Simulation summary

Calculations on CsRb2Bi2Cl9 (P-3m1, no. 164) with r2SCAN+rVV10 shifted to the HSE06 gap yield an ordinary refractive index at 589 nm of 1.97 and a n (E ∥ c, λ = 589 nm) of 1.98. Calculations on Sr4N2Se (Cmcm, no. 63) with r2SCAN shifted to the HSE06 gap yield a n (E ∥ a, λ = 589 nm) of 2.62, an index of refraction along b at a wavelength of 589 nm of 2.89 and a n (E ∥ c, λ = 589 nm) of 3.04. Calculations on Li2VTeO6 (Pnn2) with r2SCAN shifted to the HSE06 gap yield a n (E ∥ a, λ = 589 nm) of 2.03, an index of refraction along b at a wavelength of 589 nm of 2.20 and a n (E ∥ c, λ = 589 nm) of 2.20. Calculations on BiZn2SbO6 (R3, no. 146) with r2SCAN shifted to the HSE06 gap yield an ordinary refractive index at 589 nm of 2.14 and a n (E ∥ c, λ = 589 nm) of 2.17. Calculations on InSnMoO6 (P4_2nm, no. 102) with r2SCAN+U shifted to the HSE06 gap yield an ordinary refractive index at 589 nm of 2.38 and a n (E ∥ c, λ = 589 nm) of 2.47. With r2SCAN+U shifted to the HSE06 gap, we obtain for AcNiIrO6 (P312) an ordinary refractive index at 589 nm of 3.30 and a n (E ∥ c, λ = 589 nm) of 2.60. With r2SCAN+rVV10 shifted to the HSE06 gap, we obtain for Cs2CuPS4 (Fddd, no. 70) a n (E ∥ a, λ = 589 nm) of 2.18, an index of refraction along b at a wavelength of 589 nm of 2.02 and a n (E ∥ c, λ = 589 nm) of 2.00. With r2SCAN shifted to the HSE06 gap + SOC, we obtain for Sr2MgUO6 (P21/c) a n(589 nm) at 14° from c of 1.97, an index of refraction along b at a wavelength of 589 nm of 1.97 and a refractive index for 589 nm light polarised at an angle of 22° to the a-axis of 1.98.